Computed values

H-terminated Si(100)-(2×1) (one H per dimer atom) after addition of 5.1 HCl per nm², recoil ejection of SiH3 from the surface, whole SiH3 group kicked along the outward surface normal, 1 Si–Si bond to the surface, group's Si atom 2.39 Å below the topmost atom, 1.18 nm² cell, 0 K by r2SCAN molecular dynamics (remark: this method missed its lab check on differences between elements' cohesive energies; may be off, as the trajectory didn't conserve energy well; the threshold for a recoil of one of its atoms alone could be quite different) → critical recoil energy 3.90 eV, ratio of threshold recoil energy to frozen-atom removal energy 1.38
hydroxylated anatase TiO2(001), with 4.7 terminal OH per nm², recoil ejection of H from the surface, PKA: outermost H with 1 H–O bond to the surface, direction: outward normal, cell: 1.28 nm², temperature: 0 K by r2SCAN molecular dynamics (remark: not checked against measurements) → critical recoil energy 5.80 eV, ratio of threshold recoil energy to frozen-atom removal energy 1.09
p(2×2)-reconstructed Ge(100) slab (initially adsorbate-free, tilted dimers) with Cl added at a surface density of 6.3 nm⁻², recoil ejection of GeCl from the surface, recoil group: whole GeCl, direction: outward normal, Ge-Ge bonds to surface: 3, depth of group's Ge below highest atom: 2.03 Å, cell: 1.28 nm², temperature: 0 K by r2SCAN molecular dynamics (remark: this method missed its lab check on differences between elements' cohesive energies; the threshold for a recoil of one of its atoms alone could be quite different) → critical recoil energy 6.34 eV, ratio of threshold recoil energy to frozen-atom removal energy 1.32